Calculated properties

We ran r²SCAN+U, scaled to measurement on AgCdBr3 (R-3) and found that its Mn²⁺ luminescence energy from r2SCAN+U is 1.95 eV. When intermetallic Ta5Re2Pd (P4/mmm, #123) is calculated with r²SCAN, the formation energy is -0.27 eV atom⁻¹. We ran r²SCAN on RbBa2Sr2Ca2H5S4 (I4/mmm, #139) and found that its electronic dielectric permittivity εel (r2SCAN meta-GGA) is 3.97. We ran r²SCAN on the (310) surface of Ru2O5 (C2/c) and found that its E_vac − EF is 6.65 eV.